DFT results

At the PBE0-D3(BJ) level, the gas-phase reaction MoOBr3 + NH3 → MoOBr2(NH2) + HBr shows a magnitude of the transition state's imaginary frequency of 274 cm-1, a N-H distance in the transition state (breaking bond) of 1.835 Å, a Mo-Br distance in the transition state (breaking bond) of 2.972 Å, a Br-H distance in the transition state (forming bond) of 1.473 Å and a Mo-N distance in the transition state (forming bond) of 1.991 Å.